HSE06 on r2SCAN geometries predicts that an O atom (neighbours Ga at 1.89 Å (which has 4 O), Zn at 1.91 Å (3 O), Zn at 2.08 Å (4 O), Zn at 2.11 Å (4 O); 2.95 Å from the defect) at an O vacancy holding one H (charge +1; as H on metal; the missing O was bonded to 1 Ga and 2 Zn; nearest metals Ga at 1.8 Å, Zn at 1.9 Å, Zn at 2.6 Å, Zn at 3.4 Å and Ga at 3.4 Å) in amorphous ternary oxide containing gallium and zinc in a mole ratio of 1 to 2 (remark: such values missed their lab check; a learned potential made the glass) has a C_Q(¹⁷O) of 2.20 MHz and an electric field gradient asymmetry parameter of 0.84.